DFT results

formula; space group; case; experiment; theory; result
hexagonal MoTa₂Si₂N₆; P6₃/mmc; -; -; DFT (r2SCAN); "density 8.51 g/cm³; energy above competing phases 84 meV/atom; cohesive energy 6.53 eV/atom; states at Fermi level 0.12 per eV per atom"
hexagonal KRbS₂; P6̄2m; -; -; r²SCAN+rVV10; "density 2.45 g/cm³; energy above competing phases 22 meV/atom; cohesive energy 3.07 eV/atom"
triclinic diantimony tetroxide; P1̄; -; "SbO2 (orthorhombic, Pna21): density = 6.64 g/cm³ (298 K); SbO2 (phase not stated): cohesive energy = 4.1853 eV per atom (0 K)"; DFT (r2SCAN); "density 4.81 g/cm³; energy above competing phases 76 meV/atom; cohesive energy 4.16 eV/atom"
monoclinic AuSbP₅; P2₁/m; nonmagnetic calculation; -; r²SCAN+rVV10; "density 5.32 g/cm³; cohesive energy 3.49 eV/atom; states at Fermi level 0.115 per eV per atom"
cubic RhLaB; P2₁3; -; -; DFT (r2SCAN); "density 7.84 g/cm³; energy above competing phases 197 meV/atom; cohesive energy 5.74 eV/atom; states at Fermi level 0.85 per eV per atom"
Y2Si5; Cm; -; -; DFT (r2SCAN); "density 3.79 g/cm³; energy above competing phases 86 meV/atom; cohesive energy 4.98 eV/atom; states at Fermi level 0.34 per eV per atom"
GeBPO5; P21/c; -; -; r²SCAN+rVV10; "density 3.51 g/cm³; energy above competing phases 71 meV/atom; cohesive energy 5.69 eV/atom"
orthorhombic CuMoCa₂; Cmcm; -; -; DFT (r2SCAN); "density 3.69 g/cm³; energy above competing phases 95 meV/atom; cohesive energy 3.39 eV/atom; states at Fermi level 0.71 per eV per atom"
triclinic NiSb₃O₆; P1̄; -; -; r²SCAN+U+rVV10; "density 5.97 g/cm³; energy above competing phases 76 meV/atom"
orthorhombic IrBi₂O₅; Immm; -; -; r²SCAN+rVV10; "density 10.60 g/cm³; energy above competing phases 32 meV/atom; cohesive energy 4.56 eV/atom; states at Fermi level 0.07 per eV per atom"
monoclinic Al₂Fe₆Ti₂ScY; Pm; -; -; DFT (r2SCAN); "density 5.62 g/cm³; energy above competing phases 113 meV/atom; cohesive energy 4.59 eV/atom; states at Fermi level 0.51 per eV per atom"
monoclinic NbCu₅O₄; P2₁/c; -; -; DFT (r2SCAN); "density 6.55 g/cm³; energy above competing phases 68 meV/atom; cohesive energy 4.90 eV/atom; states at Fermi level 0.19 per eV per atom"
orthorhombic Zn₄BaO₅; Cmmm; -; -; DFT (r2SCAN); "density 6.38 g/cm³; energy above competing phases 52 meV/atom; cohesive energy 4.05 eV/atom"
orthorhombic Mo₄Gd₄O₁₁; Pbam; -; -; r²SCAN+U; "density 7.65 g/cm³; energy above competing phases 112 meV/atom"
tetragonal Fe₃S₂I₅; I4̄; -; -; r²SCAN+U+rVV10; "density 4.17 g/cm³; energy above competing phases 157 meV/atom"
cubic dimolybdenum phosphide; Fm3̄m; -; -; DFT (r2SCAN); "density 7.91 g/cm³; cohesive energy 4.83 eV/atom; states at Fermi level 1.23 per eV per atom"
rhombohedral Sr₅P₃; R3̄m; -; -; DFT (r2SCAN); "density 3.53 g/cm³; cohesive energy 3.53 eV/atom; states at Fermi level 0.253 per eV per atom"
monoclinic SnZnCu₂O₄; C2/m; -; -; r²SCAN+rVV10; "density 6.34 g/cm³; energy above competing phases 52 meV/atom; cohesive energy 4.40 eV/atom"
hexagonal Ga₃OsU₂; P6₃/mmc; -; -; DFT (r2SCAN); "density 12.99 g/cm³; energy above competing phases -20 meV/atom; cohesive energy 4.99 eV/atom; states at Fermi level 0.82 per eV per atom"
CaYMnC2; Pnma; -; -; DFT (r2SCAN); "density 4.32 g/cm³; energy above competing phases 84 meV/atom; cohesive energy 5.16 eV/atom; states at Fermi level 0.08 per eV per atom"
monoclinic Ni₂O₅As; C2/c; -; -; r²SCAN+U; "density 5.10 g/cm³; energy above competing phases 74 meV/atom; states at Fermi level 0.07 per eV per atom"
monoclinic ZrNiSe₅; P2₁/m; -; -; r²SCAN+rVV10; "density 5.82 g/cm³; energy above competing phases 35 meV/atom; cohesive energy 4.31 eV/atom; states at Fermi level 0.23 per eV per atom"
hexagonal BeFe₃Zr₃Si₂; P6̄2m; -; -; DFT (r2SCAN); "density 6.14 g/cm³; cohesive energy 5.43 eV/atom; states at Fermi level 0.394 per eV per atom"
K4RuO4; I4/m; -; -; DFT (r2SCAN); "density 3.16 g/cm³; cohesive energy 3.64 eV/atom"
monoclinic Ti₆ThN₂; C2/m; -; -; DFT (r2SCAN); "density 6.27 g/cm³; energy above competing phases 168 meV/atom; cohesive energy 5.65 eV/atom; states at Fermi level 0.80 per eV per atom"
trigonal AlInZn₂S₅; P3m1; -; -; optB86b-vdW; density 3.92 g/cm³
orthorhombic GaCr₈Mg₂LiC₄; Ama2; -; -; DFT (r2SCAN); "density 5.03 g/cm³; energy above competing phases 120 meV/atom; cohesive energy 4.07 eV/atom; states at Fermi level 0.27 per eV per atom"
orthorhombic Mn₂MoB₄; Immm; -; -; revTPSS; "density 7.08 g/cm³; states at Fermi level 0.28 per eV per atom"
YCo3Ti2N4; Amm2; -; -; DFT (r2SCAN); "density 6.28 g/cm³; energy above competing phases 120 meV/atom; cohesive energy 5.77 eV/atom; states at Fermi level 0.29 per eV per atom"
tetragonal AgScC; I4mm; nonmagnetic calculation; -; DFT (r2SCAN); "density 6.23 g/cm³; cohesive energy 5.20 eV/atom; states at Fermi level 0.311 per eV per atom"
hollandite-type Ru₆BaO₁₂; -; -; -; DFT (r2SCAN); "density 6.73 g/cm³; energy above competing phases 13 meV/atom; cohesive energy 5.26 eV/atom; states at Fermi level 0.30 per eV per atom"
monoclinic Fe₃LaO₆; C2; -; -; DFT (r2SCAN); "density 5.48 g/cm³; energy above competing phases 121 meV/atom; cohesive energy 5.61 eV/atom"